Simulation summary

At the rev-vdW-DF2 level, an ordered monolayer of the alkyne C20H38 (R-C≡CH → RCC* + ½ H2, R = octadecyl) on adsorbate-free Pt(111) surface (packing density 3.75 molecules/nm², 1 per supercell) shows a number of gauche bonds in the tails of 0 per cell, a mean number of bonds to the surface of 4 per molecule and a mean bond length from the molecule's C to the surface's Pt of 2.08 Å.
At the rev-vdW-DF2 level, an ordered monolayer of the amine C8H19N (R-NH2 → RNH2*, R = octyl) on bare rutile SnO2(110) (3.11 molecules per nm², 2 per cell) (remark: sensitive to the slab's thickness) shows a number of gauche bonds in the tails of 0 per cell, a mean number of bonds to the surface of 1 per molecule and a mean bond length from the molecule's N to the surface's Sn of 2.28 Å.
According to rev-vdW-DF2, an ordered monolayer of the alcohol C12H26O (R-OH → RO* + H*, R = dodecyl, H* on a surface anion) on bare β-Ga2O3(010) (4.37 molecules per nm², 3 per cell) has a number of gauche bonds in the tails of 0 per cell, a mean number of bonds to the surface of 1.33 per molecule and a mean bond length from the molecule's O to the surface's Ga of 1.92 Å.
According to rev-vdW-DF2, an ordered monolayer of the amine C18H39N (R-NH2 → RNH2*, R = octadecyl) on bare rutile GeO2(110) (3.74 molecules per nm², 2 per cell) (remark: sensitive to the slab's thickness) has a number of gauche bonds in the tails of 0 per cell, a mean number of bonds to the surface of 1 per molecule and a mean bond length from the molecule's N to the surface's Ge of 2.11 Å.
According to rev-vdW-DF2, an ordered monolayer of the sulfonic acid C10H5F17O3S (R-SO3H → RSO3* + ½ H2, R = 1H,1H,2H,2H-perfluorodecyl) on bare TiN(100) (2.8 molecules per nm², 1 per cell) has a number of gauche bonds in the tails of 0 per cell, a mean number of bonds to the surface of 2 per molecule and a mean bond length from the molecule's O to the surface's Ti of 2.13 Å.
According to rev-vdW-DF2, an ordered monolayer of the thiol C10H5F17S (R-SH → RS* + ½ H2, R = 1H,1H,2H,2H-perfluorodecyl) on bare CoSi2(111), ending in a Si-Co-Si trilayer (2.34 molecules per nm², 2 per cell) has a number of gauche bonds in the tails of 0 per cell, a mean number of bonds to the surface of 2 per molecule, a mean bond length from the molecule's S to the surface's Si of 2.21 Å and a mean bond length from the molecule's S to the surface's Co of 2.31 Å.
According to rev-vdW-DF2, an ordered monolayer of the alcohol C12H26O (R-OH → RO* + ½ H2, R = dodecyl) on adsorbate-free Ir(111) surface (packing density 4.49 molecules/nm², 2 per supercell) has a number of gauche bonds in the tails of 0 per cell, a mean number of bonds to the surface of 1.5 per molecule and a mean bond length from the molecule's O to the surface's Ir of 2.11 Å.
According to rev-vdW-DF2, an ordered monolayer of the alcohol C18H38O (R-OH → RO* + ½ H2, R = octadecyl) on bare Co(0001) (5.44 molecules per nm², 2 per cell) has a number of gauche bonds in the tails of 0 per cell, a mean number of bonds to the surface of 3 per molecule and a mean bond length from the molecule's O to the surface's Co of 2.02 Å.